{"compound": "NbSi2C3 (11-20) surface", "space_group": "P3m1", "system": "slab thickness = 4.7 Å", "method": "LDA", "remark": "doubtful: it includes the strain energy of another functional's geometry", "specific surface energy [J/m^2]": 2.53}
{"compound": "ordered Ge0.25Si0.75O2", "space_group": "P2/m", "system": "neutral Si vacancy defect (Vac_Si) (site 2 of 2), 48-atom simulation cell, with respect to the elemental phases", "method": "SevenNet-l3i5 (machine-learned potential)", "defect formation energy [eV]": 13.89}
{"compound": "CrWN2", "space_group": "Pmm2", "method": "r2SCAN", "electronic DOS in a window of about ±0.4 eV centered on the Fermi energy [states/eV per atom]": 0.629}
{"compound": "Ca3BN3 (110) surface", "space_group": "P4/mmm", "system": "slab thickness = 10.0 Å", "method": "HSE06@PBE", "theoretical minimum direct band gap [eV]": 1.739}
{"compound": "MnAuIn4", "space_group": "I422", "method": "PBEsol", "volume [Å3/atom]": 21.1}
{"compound": "alpha-LiFeO2-type lithium indate (100) surface", "system": "slab thickness = 10.8 Å", "method": "HSE06@PBE", "E_vac − E_CBM [eV]": 3.35}
{"compound": "CrVO3", "space_group": "R32", "method": "PW91", "theoretical largest gap near EF [eV]": 0.811, "theoretical occupied-unoccupied gap [eV]": 0.000}
{"compound": "Ga2AlAsSb2 (100) surface", "space_group": "Imm2", "system": "slab thickness = 8.6 Å", "method": "PBE+D3(BJ)", "E_vac − E_CBM [eV]": 4.17}
{"compound": "ordered Cd0.5Zn0.5AsS3", "space_group": "C2", "method": "rev-vdW-DF2", "conduction-band effective mass [m_0]": 0.22}
{"compound": "CuAu-ordered Ga0.5Al0.5As", "space_group": "P-4m2", "method": "PBE", "Hill shear modulus [GPa]": 40.24, "E_VRH [GPa]": 99.84, "polycrystalline Poisson's ratio ν (Hill average)": 0.241, "isotropic aggregate VP [km/s]": 5.212, "polycrystalline transverse sound velocity [km/s]": 3.046, "Debye temperature (elastic) [K]": 350.6}
{"compound": "ordered Cd0.5Zn0.5Cl2", "space_group": "C2/m", "system": "two-dimensional (2D) nanosheet, layer count 1", "method": "HSE06@PBE", "E_vac − E_CBM [eV]": 3.38}
{"compound": "Ge7C", "space_group": "P3m1", "method": "PET-OMat-S (machine-learned potential)", "ΔHf [eV per atom]": 0.34}
{"compound": "VMoPt4 (100) surface", "space_group": "C2/m", "system": "slab thickness = 12.6 Å", "method": "PBE", "specific surface energy [J/m^2]": 2.28}
{"compound": "ordered MoS0.5Se1.5", "space_group": "P-6m2", "system": "Cl-on-S substitution (Cl_S), sublattice concentration 1/6", "method": "PBE+D3(BJ)", "substitution energy E_sub [eV]": 1.26}
{"compound": "ordered Zr0.5Ti0.5N", "space_group": "P4/mmm", "system": "neutral Zr vacancy defect (Vac_Zr), calculated in a cell of 32 atoms", "method": "r2SCAN", "electronic DOS in a window of about ±0.4 eV centered on the Fermi energy [states/eV per atom]": 0.383}
{"compound": "ordered Sn0.5Si0.5O2", "space_group": "C2", "method": "MACE-MPA-0 (machine-learned potential)", "volume [Å3/atom]": 18.6}
{"compound": "PbSnS2 (110) surface", "space_group": "Pmc21", "system": "slab thickness = 11.9 Å", "method": "PBE", "average nearest-neighbor distance [Å]": 2.679, "film thickness t from the outermost nuclear positions [Å]": 12.04, "min. internuclear distance [Å]": 2.607}
{"compound": "Ga4AsN3", "space_group": "P-43m", "method": "PBEsol", "polycrystalline transverse sound velocity [km/s]": 3.493, "Debye temperature (elastic) [K]": 482.5}
{"compound": "SiO2 (silicon dioxide)", "space_group": "P1", "system": "Ga-on-Si substitution (Ga_Si) (site 1 of 4), sublattice concentration 1/8", "method": "PBEsol", "unit-cell parameter a [Å]": 4.936, "length of lattice vector b [Å]": 7.163, "unit cell dimension c [Å]": 7.136, "average distance from the dopant site to its 4 nearest neighbors [Å]": 1.826, "relative change in mean atomic volume [%]": 1.984}
{"compound": "ordered Hf0.5Ti0.5N", "space_group": "P4/mmm", "system": "P-on-N substitution (P_N) (next to 2 Hf and 4 Ti), with 25% phosphorus", "method": "PBEsol", "electronic DOS in a window of about ±0.4 eV centered on the Fermi energy [states/eV per atom]": 0.482}
{"compound": "Ta4Ti2NbVB8", "space_group": "C2/m", "method": "vdW-DF-cx", "remark": "doubtful: it includes the strain energy of another functional's geometry", "formation energy referenced to the P2/m phases of Ta2TiVB4 and Ta2TiNbB4 [meV atom⁻¹]": 5.165}
{"compound": "HfNbNO3 (100) surface", "space_group": "P21", "system": "slab thickness = 9.9 Å", "method": "r2SCAN", "ionization potential [eV]": 7.28}
{"compound": "Fe3Co2Al", "space_group": "P4/mmm", "method": "PBEsol", "unit-cell parameter a [Å]": 2.782, "unit cell dimension c [Å]": 8.696}
{"compound": "ZrO2 (zirconium oxide)", "space_group": "P42/nmc", "system": "(100) surface plane, slab thickness = 7.2 Å", "experiment": "ZrO2 (tetragonal, P42/nmc): mean surface energy = 0.9 J/m² (powder, nanostructure, surface enthalpy, nanocrystalline, area from XRD crystallite size, oxide melt solution calorimetry)", "method": "PBEsol", "specific surface energy [J/m^2]": 1.11}
{"compound": "body-centered tetragonal indium metal (001) surface", "system": "slab thickness = 13.6 Å", "method": "PBEsol", "electronic DOS in a window of about ±0.2 eV centered on the Fermi energy [states/eV per atom]": 0.433}
{"compound": "TiClF (11-20) surface", "space_group": "P63/mmc", "system": "slab thickness = 4.0 Å", "method": "r2SCAN", "remark": "doubtful: it includes the strain energy of another functional's geometry", "specific surface energy [J/m^2]": -0.03}
{"compound": "SnSb2Te4", "space_group": "R-3m", "system": "two-dimensional (2D) nanosheet, 2L", "method": "optB88-vdW", "energy of cleavage [J/m^2]": 0.38}
{"compound": "zinc-blende CdS", "space_group": "F-43m", "system": "N substituting for S, 1 in 16", "method": "MACE-MPA-0 (machine-learned potential)", "substitution energy E_sub [eV]": 2.90}
{"compound": "ordered Ga0.8Al0.2P (11-20) surface", "space_group": "R3m", "system": "slab thickness = 7.7 Å", "method": "PBEsol", "specific surface energy [J/m^2]": 0.89}
{"compound": "NbWS4", "space_group": "P-6m2", "system": "neutral S vacancy defect (Vac_S) (next to 3 W), 24-atom simulation cell, with respect to the elemental phases", "method": "PET-MAD-S 1.6 (machine-learned potential)", "remark": "doubtful: it includes the strain energy of another functional's geometry", "defect formation energy [eV]": 3.77}
{"compound": "zinc blende gallium(III) nitride", "space_group": "F-43m", "system": "Si-on-Ga substitution (Si_Ga), sublattice concentration 1/27", "method": "PBE", "substitution energy E_sub [eV]": -0.19}
{"compound": "21R-SiC", "space_group": "R3m", "system": "B substituting for C (site 5 of 7), 4.76% B", "method": "RPBE+D3", "remark": "doubtful", "net magnetic moment of the simulation cell (spin only) [Bohr magnetons]": 0.000, "maximum local spin moment [Bohr magnetons]": 0.000}